Simulation summary

At the HSE06 hybrid DFT level, an As dangling bond (backed by one Al, one Ga and one In) with Se in place of the As near the interface of Al2O3 on As-terminated In0.5Ga0.5As(001) (depth 1.1 Å in the In0.5Ga0.5As, upper As-terminated (001) face against Al2O3, interface 1) (remark: one site in one model; shallow levels aren't counted) shows a q (E_VBM ≤ EF ≤ E_CBM, In0.5Ga0.5As) of 0.00 e.